Calculated properties

CsRb2InCl6 (space group R3) | r2SCAN | formation energy: -1.94 eV per atom
TaAlRu3 (space group Cmcm) | r2SCAN (remark: without LO-TO splitting) | highest zone-center phonon: 337 cm⁻¹
GaGe2Sb (space group I-42d) | r2SCAN | lowest optical phonon at the zone centre (negative if imaginary): 64.72 cm⁻¹
Bi2Sn2O7 (space group C2/m), at 12 GPa | HSE06 | calculated band gap: 2.75 eV; vs measured: Bi2Sn2O7 (phase not stated) at ambient pressure: optical gap = 2.79 eV (powder, direct-transition Tauc plot, UV-vis diffuse reflectance)
Rb2NaCdF6 (space group Fm-3m) | optPBE-vdW | formation energy: -2.52 eV per atom
Hg5ZnSe2Te4 (space group P3m1) | PBEsol | formation energy: -0.19 eV per atom
SrMo2Si2C (space group P4/mmm) | PET-OMAD-S (machine-learned potential) | elastic constant C44: 84.35 GPa | Poisson's ratio (Hill average): 0.228 | longitudinal speed of sound in a polycrystal: 6.678 km/s | transverse speed of sound in a polycrystal: 3.966 km/s | elastic Debye temperature: 517.8 K
Cu2P (space group Fm-3m) | PBEsol | volume: 13.2 Å³ per atom
LuSc3In4 (space group I4/mmm) | PBEsol | lowest optical phonon at the zone centre (negative if imaginary): 42.43 cm⁻¹
Al4NP2As (space group P-4m2) | r2SCAN (remark: doubtful) | lattice thermal conductivity along the c axis at 300 K: 16.28 W/(m K)
W2TaAl (space group P42/mmc) | PBEsol | calculated band gap: 0.00 eV
Sr2CaRuO6 (space group I4/m) | r2SCAN | density of states within about 0.2 eV of the Fermi level: 0.312 states/eV per atom | spin polarisation near the Fermi level: 99.99 % | largest spin moment on one atom: 1.207 μB
Ti2W7 (space group P-3m1) | LAK | density of states within about 0.2 eV of the Fermi level: 0.680 states/eV per atom
PtAg2Cu (space group Cmmm) | LDA | volume: 14.6 Å³ per atom
InSb3STeSe4 (space group Cm) | r2SCAN+D3(BJ) | volume: 27.8 Å³ per atom
CaCoMnGe2 (space group I-4m2), (001) plane strained biaxially by +1.5% | PET-OMat-S (machine-learned potential) | energy relative to the unstrained cell: 2.721 meV/atom | mean in-plane stress, positive in tension: 1.660 GPa
La5YAu4In2 (space group I4mm) | PBEsol | formation energy: -0.68 eV per atom
Cs2LiAlCl6 (space group Fm-3m) | vdW-DF-cx | electron effective mass: 0.52 electron masses
AgCdVSO3 (space group P1) | HSE06 (remark: doubtful) | electron effective mass: 0.87 electron masses
Pt2CuAl (space group I4/mmm) | LDA | density of states within about 0.2 eV of the Fermi level: 0.238 states/eV per atom | mean Fermi velocity: 9.682 10⁵ m/s | energy relative to the P4/mmm structure: -3.83 meV/atom
YRhC2 (space group Amm2), under uniaxial strain of -2% in the [010] direction | HSE06 (remark: without LO-TO splitting) | highest zone-center phonon: 1505 cm⁻¹
CsLaMo2O8 (space group P-3m1) | BEEF-vdW | bulk modulus: 16 GPa
CrF6 (space group R-3), at 1 GPa | vdW-DF3-opt2 | volume: 12.0 Å³ per atom
KAgBr2 (space group P4/nmm) | r2SCAN+D3(BJ)-ATM | hole mass (harmonic mean over directions): 1.016 m_e